PbAlMn (P4/nmm) by DFT (PBEsol) (remark: without LO-TO splitting) => top zone-centre optical mode 302 cm-1